DFT results

According to transition-state theory on PBE0-D3(BJ), the gas-phase reaction TaCl4(NiPr2) → TaHCl4 + iPrN=CMe2 (remark: not checked against measurements; the saddle lies below the separated products) has a log10 of the high-pressure-limit rate constant in s⁻¹ at 200 °C of -7.8, a log10 of the high-pressure-limit rate constant in s⁻¹ at 300 °C of -4.1 and a log10 of the high-pressure-limit rate constant in s⁻¹ at 400 °C of -1.5.
According to DFT (r2SCAN), magnesium-doped Hf₀.₅Zr₀.₅O₂ in the polar Pca2_1 phase, Mg on 6.25% of cation sites with compensating V_O on 3.12% of O sites ((111) film, εxx = εyy = +2%, single SQS cell (Hf₁₅Zr₁₅Mg₂O₆₂)) (remark: not checked against measurements) has an a of 5.286 angstrom, a unit-cell edge b of 5.101 angstrom and a cell length c of 5.103 angstrom.
At the DFT (r2SCAN) level, O vacancy near the amorphous HfO₂/amorphous SiO₂ interface (2.7 Å into the amorphous HfO2 from interface 1, total charge +1, reaction: H in the O vacancy → the vacancy + H on a nearby anion) (remark: one path at one site in one model; only H's modes are counted; not checked against measurements) shows a ΔE_ZPE‡ (forward, H) of 0.069 eV, a ΔE_ZPE‡ (forward, D) of 0.049 eV, a change in reverse barrier height due to zero-point energy, H case of -0.044 eV, a ΔZPE of the reverse barrier with deuterium of -0.031 eV, a zero-point energy of the products minus that of the reactants, with hydrogen of 0.113 eV and a zero-point energy contribution to ΔE of reaction, with deuterium of 0.080 eV.
At the r2SCAN + a Boltzmann size-effect model level, alpha-Ca ((110)-oriented single crystal, current direction [1-10], completely diffuse boundary scattering at the surfaces) shows a 295 K resistivity of a 5 nm-thick film of 14.5 μΩ-cm, a 295 K resistivity of a 10 nm-thick film of 10.5 μΩ-cm and a 295 K resistivity of a 20 nm-thick film of 8.30 μΩ-cm.
According to B2GP-PLYP-D3(BJ)//ωB97X-D3(BJ), the gas-phase dissociative ionization e⁻ + MoCp(OMe)2 → MoCp(OMe)⁺ + OCH3 + 2 e⁻ (remark: not checked against measurements) has a thermodynamic threshold (T = 0 K) of 9.17 eV.
At the r2SCAN+rVV10//rev-vdW-DF2 level, cyclo[CCCH2CH2CCCH2CH] adsorbed on Rh(211) (remark: the same calculation in rev-vdW-DF2 missed its lab check; the slab's lower magnetic state isn't used) shows a formation energy ΔEf with respect to gaseous CH₄ and H₂ of 7.83 eV.
At the harmonic transition-state theory on optB88-vdW//rev-vdW-DF2 level, the reaction CH3NH* → CH3* + NH* on Ru(10-15) (remark: the same calculation in rev-vdW-DF2 missed its lab check on barriers) shows a decadic logarithm of the forward rate coefficient in s⁻¹ at 200 °C of -2.4, a decadic logarithm of the forward rate coefficient in s⁻¹ at 300 °C of 0.4, a decadic logarithm of the forward rate coefficient in s⁻¹ at 400 °C of 2.4 and a log10 kb (s⁻¹ per site, unit coverages) at 300 °C of -3.9.
At the transition-state theory on r2SCAN+rVV10 level, tetrakis(tert-butoxo)hafnium adsorbed on a full inhibitor layer of acetic acid (bound by AcOH → C2H3O2* + ½ H2; 6.7 per nm²), less one molecule per cell, on clean Cu(111) (1.48 nm² of surface per supercell) (remark: not checked against measurements; with estimated vibrations) shows a common logarithm of k_des in s⁻¹ for the molecularly adsorbed species leaving intact at 150 °C of 12.3.
According to r2SCAN+rVV10, an F atom (bonded to B) of intact adsorbed BF3 on monoclinic HfO₂(-111) hydroxylated to 2.3 bridged and 2.3 terminal OH groups/nm² (surface coverage 0.76 nm⁻²) has a length of the F–B bond of 1.34 angstrom and a Δz above the uppermost heavy atom of the adsorbate-free surface of 1.3 angstrom.
According to DFT (PBEsol), In on Ag's site in Ag in Fm-3m (remark: this method missed its lab check) has a triply degenerate eigenvalue of the elastic dipole tensor (> 0 for dilatation of the crystal) of 3.3 eV.
According to ωB97X-D3(BJ), gaseous Hf(NMe2)(OH)2⁻ (singlet, anion of: (dimethylamido)dihydroxohafnium) has an internuclear separation R(Hf–N) of 2.071 angstrom, a Hf–O distance (center to ligand) of 1.995 angstrom, a smallest N–Hf–O bond angle of 115 degrees, a maximum N-Hf-O angle of 116 degrees and an O–Hf–O angle of 123 degrees.
At the DFT (r2SCAN) level, an O atom (bonded to 2 In, 1 Ga and 1 Zn at 1.81 to 2.37 Å) in amorphous InGaZnO4 of low density (5.53 g/cm³) (defect-free, quenched sample 8) (remark: such values missed their lab check; a learned potential made the glass) shows an oxygen-17 quadrupolar coupling C_Q of 2.64 MHz and an asymmetry ηQ of the quadrupole coupling tensor of 0.85.
At the r2SCAN + Boltzmann transport with electron-phonon scattering level, B2 ScZn in Pm-3m (remark: this method missed its lab check on Hall coefficients for a constant mean free path; may not be converged) shows an ordinary RH (295 K, B → 0) of -0.051 ×10⁻¹⁰ m³/C and a phonon-limited Hall mobility μH at 295 K of 0.25 cm² V⁻¹ s⁻¹.
At the RPBE + transition-state theory with a kT/h prefactor level, a threefold-coordinated Si atom (O_3≡Si•) near the interface of SiO₂ on Si(001) (model 2) (2.6 Å into the amorphous SiO2 from interface 1, total charge 0, reaction: Si• + H2 → Si-H + H) (remark: one path at one site in one model; the reactants have a lower arrangement; the same calculation in HSE06 missed its lab check) shows a log10(k_forward [s⁻¹]), ZPE included, at 125 °C of 9.1 and a log10(k_forward [s⁻¹]), ZPE included, at 400 °C of 10.9.
According to hybrid DFT (HSE06), the As(Si)–Ge(Si) center in α-quartz SiO₂ (charge 0, spin 1/2, about C1 symmetry, nucleus: Si with 4 O at 1.61 to 1.62 Å, 3.18 Å from the atom with the most spin) (remark: this charge is never the stable one; the isotropic part lacks core polarization) has a ²⁹Si principal hyperfine coupling constant (smallest in magnitude) of -18.9 MHz, a ²⁹Si principal hyperfine coupling constant (intermediate in magnitude) of -19.0 MHz and a ²⁹Si principal hyperfine coupling constant of largest magnitude of -23.1 MHz.
According to r2SCAN+rVV10 on rescaled r2SCAN geometries, the point defect Oᵢ in cubic W in Pm-3n (minimum-energy position, CN = 5 (O–W), via dissociation of H₂O into dissolved O and free H₂) (remark: the same calculation in r2SCAN missed its lab check on heats of solution) has a solution energy without ZPE correction of 2.01 eV and a solution energy E_sol with r²SCAN ZPE of 1.82 eV.
At the CCSD(T)//PBE0-D3(BJ) level, the gas-phase reaction Si3H8 → SiH3SiHSiH3 + H (remark: not checked against measurements) shows a ΔH_rxn at 298 K of 361.0 kJ mol⁻¹.
At the DFT (PBEsol) level, polar orthorhombic (Pca2_1) HfO₂, Ta on 12.5% of cation sites, compensating cation vacancies on 3.12% of cation sites (zero pressure, one Hf₂₇Ta₄O₆₄ SQS) (remark: not checked against measurements) shows a Hill average of the bulk modulus, KH of 199 GPa and a Hill average of the shear modulus, μH of 106 GPa.
At the DFT (r2SCAN) level, an O atom (bonded to 2 In and 2 Zn; 3.03 Å from the defect) at an O vacancy holding one H (charge +1; as H on metal; the missing O was bonded to 3 In; nearest metals In at 2.1 Å, In at 2.2 Å, In at 2.9 Å, In at 3.5 Å and Zn at 3.6 Å) in a-In-Zn-O (cation ratio In:Zn = 1:5) (remark: not checked against measurements; a learned potential made the glass; without the cell's charged background, about 0.2 eV higher per unit of positive charge; with the core hole its sign may differ) shows an initial-state O 1s binding energy relative to the average for oxygen in the defect-free film of 0.41 eV and an initial-state chemical shift of the O 1s XPS binding energy from the same atom's defect-free value of 0.03 eV.
According to ωB97M-V//ωB97X-D3(BJ), the unimolecular dissociation pathway TiCl₂(NH₂)₂⁻ → NH₂⁻ + TiCl₂(NH₂) in vacuum (remark: not checked against measurements) has an E_diss at 0 K of 4.36 eV.
According to ωB97M-V//ωB97X-D3(BJ), the reactant complex of the gas-phase reaction MoO2Br2 + SiH3NHSiH3 → MoO2(N(SiH3)2)Br + HBr (singlet; second reactant: a molecular model of an imide bridge; surface modeled: silicon nitride) (remark: not checked against measurements) has a relative enthalpy at 298 K (vs. separated reactants) of -35.8 kJ mol⁻¹.
At the hybrid DFT (HSE06) level, Ru on Zr's site in monoclinic ZrO2 in P21/c (net spin 2 μB at charge +2 and 3 μB at charge +1) (remark: the spin is unsure; a lower electronic state was found; the host also self-traps holes; such barriers missed their lab check, and real ones can be far lower) shows a classical hole capture barrier at charge +1 from the configuration coordinate diagram of 0.13 eV.
According to DFT (r2SCAN), Cu substituting for Ru at the Σ3 (111)[1-10] symmetric tilt grain boundary in CsCl-type RuAl (3.24 solute atoms per nm²) (remark: the solute's site lies off the boundary plane) has a shortest copper-ruthenium distance of 2.45 angstrom, a shortest copper-aluminum distance of 2.47 angstrom, a Bader partial charge on the Cu solute of -0.97 e and an extra boundary-normal displacement of the grains compared with the clean boundary (positive = expansion) of -0.02 angstrom.
At the DD-r2SCAN level, the point defect Niᵢ in alpha-GaN (total magnetic moment 2 μB for q = +2 and 1 μB for q = +1) shows a (2+/+) double donor level above the valence band of 1.70 eV and a (2+/+) double donor level below the conduction band of 1.99 eV.